zincblende SiGe, Cu on the Si site (Cu_{Si}), atomically ordered alloy, net magnetization 1 μB/cell (q = 0), 0 μB/cell (q = -1) by DFT-r2SCAN (remark: the spin is unsure; the carrier changes its orbital on the way; such barriers missed their lab check, and real ones can be far lower) → Marcus capture barrier (hole capture at charge -1) 0.25 eV
monoclinic zirconium(IV) oxide, Ta on the Zr site (Ta_{Zr}), total magnetic moment 0 μB for q = +1 and 1 μB for q = 0 by HISS (remark: such barriers missed their lab check, and real ones can be far lower) → Marcus capture barrier (electron capture at charge +1) 0.00 eV
α-quartz silicon(IV) oxide [#154], Ge–H defect pair (Ge_{Si}–H_{i}), total magnetic moment 0 μB for q = +1 and 1 μB for q = 0 by DD-r2SCAN (remark: it has rearranged away from the named sites; one charge is never the lowest (negative U); one vibration describes it poorly; the carrier changes its orbital on the way; such barriers missed their lab check, and real ones can be far lower) → Marcus capture barrier (hole capture at charge 0) 0.95 eV
diamond cubic elemental silicon, Te–C defect pair (Te_{Si}–C_{i}), total magnetic moment 1 μB for q = +1 and 0 μB for q = 0 by DD-r2SCAN (remark: such barriers missed their lab check, and real ones can be far lower) → Marcus capture barrier (electron capture at charge +1) 0.55 eV, Marcus capture barrier (hole capture at charge 0) 0.65 eV
zinc-blende GaAs [F-43m], Sn on Ga's site next to a vacancy of As, net spin 0 μB at charge +2 and 1 μB at charge +1 by DFT-r2SCAN (remark: one charge is never the lowest (negative U); the carrier changes its orbital on the way; such barriers missed their lab check, and real ones can be far lower) → Marcus capture barrier (electron capture at charge +2) 0.01 eV, classical capture barrier from the configuration-coordinate curves (hole capture at charge +1) 0.02 eV, Marcus capture barrier (hole capture at charge +1) 0.00 eV
4H-carborundum, S–C defect pair (S_{C}–C_{i}), at the h site of C, total magnetic moment 1 μ_B for q = +1 and 0 μ_B for q = 0, metastable configuration for q = +1 by DD-r2SCAN (remark: it has rearranged away from the named sites; other motions may carry the capture; one vibration describes it poorly; such barriers missed their lab check, and real ones can be far lower) → Marcus capture barrier (electron capture at charge +1) 0.73 eV
cubic C (carbon) [#227], substitutional Y (Y_{C}), total magnetic moment 0 μB for q = +1 and 1 μB for q = 0 by DFT-r2SCAN (remark: the spin is unsure; may be a broken-symmetry spin state; such barriers missed their lab check, and real ones can be far lower) → Marcus capture barrier (hole capture at charge 0) 1.28 eV
β-Ga2O3 [C2/m], C on O's site next to a vacancy of O, on the O site with 3 Ga neighbours at a mean 1.91 Å and the O site with 4 Ga neighbours at a mean 2.01 Å, net spin 1 μB at charge +1 and 0 μB at charge 0, in a metastable form at charge +1 by DFT-HSE06 (remark: one charge is never the lowest (negative U); the host also self-traps holes; such barriers missed their lab check, and real ones can be far lower) → Marcus capture barrier (hole capture at charge 0) 0.25 eV